crystal, symmetry, functional, remark, net magnetization [μB per atom]
TiAlRbO4, P63, r²SCAN+rVV10, -, 0.00
ThLa23OTe46, P1, r2SCAN, -, 0.00
V3IrAl2, P6/mmm, PBEsol, -, 0.00
Bi2Te3, P-3c1, r²SCAN+D4, -, 0.00
CaSr5Si2O10, P4cc, HSE06, -, 0.00
Zn2Tl3KB4O10, P1, r2SCAN, -, 0.00
ZnZr3Sc2Sb3, P63/mcm, r²SCAN+rVV10, -, 0.00
MgLa2SiO6, R-3, r2SCAN, -, 0.00
MnNi2Pt3, Pmmm, r2SCAN, the magnetic order is undecided, 1.10
Pd3Tl2Se4, Fmmm, r²SCAN+rVV10, -, 0.00
PoO2, Pbca, r2SCAN, -, 0.00
AuFe3MnN4, R3m, r2SCAN, -, 0.00
CaSnTe2, P4/nmm, HSE06+D3, -, 0.00
WTi5Zr3AlO20, P-1, r²SCANh, -, 0.00
Ni2Mn3Si, Fd-3m, r2SCAN, the magnetic order is undecided, 0.70
CuCaSrO2I2, Cmcm, r²SCAN+U+rVV10, -, 0.00
VKO2, R-3m, r2SCAN, -, 0.00
Ru2Ag2O7, Imma, r2SCAN, the magnetic order is undecided, 0.11
In4MgON4, Cmc21, r²SCAN+rVV10, -, 0.00
GaScBa, P-62m, PBEsol, -, 0.00
OsSbS, P21/c, r²SCAN+rVV10, -, 0.00
Pb8LiRb7O12, P1, r2SCAN, -, 0.00
W5B2C3, P-6m2, r2SCAN, -, 0.00
Zn2SiO4-V, -, r2SCAN, -, 0.00